Simulation summary

Calculations on a (100)-oriented surface of InAlN2 (Pmn21, no. 31) (6.6 Å slab) with DFT (PBEsol) yield a γ_surf of 1.6 J/m².
Calculations on a (11-20)-oriented surface of TiTaCN (R3m, no. 160) (4.6 Å slab) with DFT (PBEsol) yield a γ_surf of 3.4 J/m².
Calculations on a (100)-oriented surface of eta2-AlCu (C2/m, no. 12) (10.9 Å slab) with MACE-MPA-0 (machine-learned potential) yield a γ_surf of 1.4 J/m².
Calculations on a (11-20)-oriented surface of AgRu (P-6m2, no. 187) (6.7 Å slab) with r2SCAN meta-GGA (remark: doubtful: it includes the strain energy of another functional's geometry) yield a γ_surf of 1.4 J/m².
Calculations on a (111)-oriented surface of Al3Ni (Pm-3m, no. 221) (8.9 Å slab) with DFT (PBE) yield a γ_surf of 0.7 J/m².
With DFT-LDA, we obtain for the (11-20) surface of PdCoOSe (R3m) (4.8 Å film) (remark: doubtful: it includes the strain energy of another functional's geometry) a γ_surf of 0.9 J/m².
With DFT (PBE), we obtain for a (10-10)-oriented surface of wurtzite mercuric telluride (P63mc, no. 186) (4.0 Å slab) a γ_surf of 0.1 J/m².
With PET-OMat-S (machine-learned potential), we obtain for a (10-10)-oriented surface of ZrTaN2 (P-3m1, no. 164) (10.4 Å slab) a γ_surf of 1.4 J/m².
Calculations on a (11-20)-oriented surface of AuCuSn2 (P-3m1, no. 164) (4.2 Å slab) with DFT (PBEsol) yield a γ_surf of 0.8 J/m².
With r2SCAN meta-GGA, we obtain for the (110) surface of VTaC2 (P4/mmm) (6.5 Å film) a γ_surf of 1.6 J/m².
With DFT (PBEsol), we obtain for a (001)-oriented surface of MnP-type chromium monophosphide (Pnma, no. 62) (5.9 Å slab) (remark: doubtful) a γ_surf of 2.7 J/m².
Calculations on a (001)-oriented surface of α-cristobalite silicon dioxide (7.1 Å slab) with PET-OMat-S (machine-learned potential) yield a γ_surf of 1.9 J/m². In experiments on SiO2 (phase not stated), the mean surface energy is 0.287 J/m².
Calculations on a (0001)-oriented surface of Nb3S4 (P63/m, no. 176) (8.4 Å slab) with SevenNet-0 (machine-learned potential) yield a γ_surf of 0.8 J/m².
With PET-OMat-S (machine-learned potential), we obtain for a (100)-oriented surface of LaTiSi2 (Pmn21, no. 31) (9.3 Å slab) a γ_surf of 1.0 J/m².
With AM05, we obtain for a (100)-oriented surface of MoSi2-type Ti2Pd (I4/mmm, no. 139) (6.2 Å slab) (remark: doubtful: it includes the strain energy of another functional's geometry) a γ_surf of 2.4 J/m².
With MEAM (force field), we obtain for a (010)-oriented surface of NiFe (Cmmm, no. 65) (21.5 Å slab) a γ_surf of 2.1 J/m².
Calculations on a (111)-oriented surface of face-centered cubic gold (16.5 Å slab) with revPBE+D3(BJ) (remark: doubtful: it includes the strain energy of another functional's geometry) yield a γ_surf of 1.8 J/m². Experimentally, Au (fcc, Fm-3m) has a mean surface energy of 1.4 J/m² (solid surface tension).
With r2SCAN+rVV10, we obtain for a (100)-oriented surface of polar orthorhombic zirconium oxide (7.9 Å slab) (remark: doubtful: the cells may differ in a second way, such as a distortion that only some of them made, so their differences needn't come from the stated change) a γ_surf of 1.7 J/m². In the lab, ZrO2 (monoclinic, P21/c) shows a mean surface energy of 1.9 J/m² (surface enthalpy, derived from calorimetric data).
With DFT (PBE), we obtain for a (001)-oriented surface of LaAsO3 (P21/m, no. 11) (12.1 Å slab) a γ_surf of 0.4 J/m².
With MACE-MPA-0 (machine-learned potential), we obtain for the (110) surface of CoNi2Cu2 (I4/mmm) (3.5 Å film) a γ_surf of 2.0 J/m².
With DFT-LDA, we obtain for the (110) surface of Rh (Fm-3m) (5.3 Å film) (remark: doubtful: it includes the strain energy of another functional's geometry) a γ_surf of 3.1 J/m².
Calculations on a (110)-oriented surface of Ni3Sn2Bi2 (C2/m, no. 12) (7.7 Å slab) with DFT (PBEsol) yield a γ_surf of 0.9 J/m².
With CHGNet 0.3.0+D3(BJ) (machine-learned potential), we obtain for a (100)-oriented surface of LuTiO3Cl (C2/m, no. 12) (9.5 Å slab) a γ_surf of 1.1 J/m².
With DFT (PBEsol), we obtain for a (010)-oriented surface of GeSiN2O (Cm, no. 8) (6.0 Å slab) a γ_surf of 1.9 J/m².
With PBE+D3(BJ), we obtain for a (010)-oriented surface of MgGeAs2 (magnesium germanium arsenide) (Pna21, no. 33) (8.4 Å slab) (remark: doubtful: it includes the strain energy of another functional's geometry) a γ_surf of 0.7 J/m².
With DFT (PBE), we obtain for a (11-20)-oriented surface of Pb4SnSe5 (R-3m, no. 166) (6.6 Å slab) a γ_surf of 0.4 J/m².
Calculations on a (100)-oriented surface of YSc4N5 (C2/m, no. 12) (4.6 Å slab) with MACE-MPA-0 (machine-learned potential) yield a γ_surf of 2.6 J/m².
With MACE-MPA-0 (machine-learned potential), we obtain for a (010)-oriented surface of marcasite iron ditelluride (Pnnm, no. 58) (6.3 Å slab) a γ_surf of 0.5 J/m².
Calculations on a (110)-oriented surface of CaAl2C2 (P2/m, no. 10) (5.0 Å slab) with RPBE (remark: doubtful: it includes the strain energy of another functional's geometry) yield a γ_surf of 0.4 J/m².
Calculations on a (110)-oriented surface of Li2ZnGe (F-43m, no. 216) (4.3 Å slab) with DFT (PBEsol) yield a γ_surf of 0.7 J/m².
With DFT (PBEsol), we obtain for the (11-20) surface of KBiS2 (R-3m) (8.3 Å film) (remark: doubtful: it includes the strain energy of another functional's geometry) a γ_surf of 0.4 J/m².
Calculations on a (001)-oriented surface of RuO2 (ruthenium oxide) (P42/mnm, no. 136) (7.7 Å slab) with DFT (PBE) (remark: doubtful: it includes the strain energy of another functional's geometry) yield a γ_surf of 1.7 J/m².